HSE06 predicts that TiTeS (C2/m) has a calculated SOC-corrected band gap of 0.00 eV.

r2SCAN gives Ir$_{3}$RuCa$_{2}$Ba$_{6}$O$_{18}$ (Cm) a calculated SOC-corrected band gap of 0.00 eV.

r2SCAN+rVV10 gives UAu$_{2}$Rb$_{2}$Te$_{4}$ (C2/m) a calculated SOC-corrected band gap of 0.00 eV.

HSE06 gives VTaSr$_{2}$O$_{6}$ (P2$_{1}$/c) a calculated SOC-corrected band gap of 2.32 eV.

r2SCAN gives CaGa2Sn (P4/mmm) a calculated SOC-corrected band gap of 0.00 eV.

r2SCAN gives Pd3AuSb8 (R-3) a calculated SOC-corrected band gap of 0.00 eV.

r2SCAN gives SrAuGe (P-6m2) a calculated SOC-corrected band gap of 0.00 eV.

r2SCAN gives Sr2Pt2Ag (C2/c) a calculated SOC-corrected band gap of 0.00 eV.

r2SCAN gives Ir$_{2}$Ti$_{2}$La (I4/mmm) a calculated SOC-corrected band gap of 0.00 eV.

r2SCAN+rVV10 gives Ge$_{5}$SbTe$_{4}$ (I4/mmm) a calculated SOC-corrected band gap of 0.00 eV.

HSE06 predicts that NiNTe (P21/c) has a calculated SOC-corrected band gap of 0.00 eV.

HSE06 predicts that Pb4Zr3TiO12 (Cm) has a calculated SOC-corrected band gap of 3.73 eV.

r2SCAN predicts that IrNi$_{7}$ (Fm$\bar{3}$m) has a calculated SOC-corrected band gap of 0.00 eV.

r2SCAN gives Au$_{5}$Fr$_{8}$S (I$\bar{4}$) a calculated SOC-corrected band gap of 0.00 eV.

r2SCAN gives SnAlV$_{4}$C$_{2}$ (P$\bar{6}$m2) a calculated SOC-corrected band gap of 0.00 eV.

r2SCAN predicts that Sn$_{2}$Mg$_{3}$La (C2/m) has a calculated SOC-corrected band gap of 0.00 eV.

r2SCAN predicts that PtPd$_{3}$La$_{3}$ (Imm2) has a calculated SOC-corrected band gap of 0.00 eV.

HSE06 predicts that CsPbC$_{2}$O$_{6}$ (C2/c) has a calculated SOC-corrected band gap of 0.00 eV.

r2SCAN gives Y6Co2Te (Immm) a calculated SOC-corrected band gap of 0.00 eV.

HSE06 predicts that HgAu$_{4}$P$_{10}$ (R3m) has a calculated SOC-corrected band gap of 0.00 eV.

r2SCAN+rVV10 gives La$_{6}$CBi$_{2}$ (Fm$\bar{3}$m) a calculated SOC-corrected band gap of 0.00 eV.

r2SCAN gives MgTa3S6 (P6322) a calculated SOC-corrected band gap of 0.00 eV.

r2SCAN predicts that AlAuPr (Pnma) (remark: 4f levels left out) has a calculated SOC-corrected band gap of 0.00 eV.

r2SCAN gives Ga$_{4}$AuPtSr$_{2}$ (Amm2) a calculated SOC-corrected band gap of 0.00 eV.